Simulation summary

| Formula | Symmetry | Case | Theory | Computed E<sub>g</sub> [eV] | experiment |
|---|---|---|---|---|---|
| BaPb<sub>2</sub>Te<sub>3</sub> | P-3m1, No. 164 | - | revTPSS | 1.35 | - |
| YCrF<sub>6</sub> | R-3, No. 148 | - | HSE06 hybrid DFT | 5.77 | - |
| Cu<sub>2</sub>ScAlCl<sub>8</sub> | C2, No. 5 | - | DD-r²SCANH | 5.91 | - |
| Li2Be2PSb | P4mm | on the lattice of Li2Be2PAs | r2SCAN meta-GGA | 0.74 | - |
| Al<sub>7</sub>As<sub>2</sub>Sb<sub>5</sub> | R3m, No. 160 | +2% strain applied along the [11-20] axis | r2SCAN meta-GGA | 0.64 | - |
| ZnHfS<sub>3</sub> | R-3c, No. 167 | - | HSE06 hybrid DFT | 1.93 | - |
| CdZnS2 | P-4m2 | +1.6% uniaxial strain along [001] | DSH | 2.93 | - |
| ordered In<sub>0.5</sub>Ga<sub>0.5</sub>S<sub>0.75</sub>Se<sub>0.25</sub> | P3m1, No. 156 | at a pressure of 4.5 GPa | HSE06+D3 | 1.73 | - |
| In6Al2O | Fm-3m | - | r2SCAN meta-GGA | 0.00 | - |
| InGaAlVAs<sub>4</sub> | Pm, No. 6 | +0.8% strain applied along the [100] axis | PBEsol+DMFT | 0.27 | - |
| YNiAl<sub>2</sub> | P4/mmm, No. 123 | - | HSE12s | 0.00 | - |
| AgAl<sub>3</sub> | P2/c, No. 13 | - | HSE06 hybrid DFT | 0.00 | - |
| Heusler HfPd2Sn | Fm-3m | -0.8% biaxial strain in the (001) plane | DFT (PBEsol) | 0.00 | - |
| ordered Mg<sub>0.5</sub>Cd<sub>0.5</sub>CN<sub>2</sub> | R-3m, No. 166 | 2/2 SL | HSE06 hybrid DFT | 3.96 | - |
| CuAl<sub>2</sub> | Cmcm, No. 63 | same cell size and shape as RhAl<sub>2</sub> | DFT (PBEsol) | 0.00 | unstrained CuAl2 (CuAl2 type, I4/mcm): band gap 0 eV (a metal, no gap) |
| RbAuC<sub>2</sub> | P4/mmm, No. 123 | - | HSE06 hybrid DFT | 3.00 | - |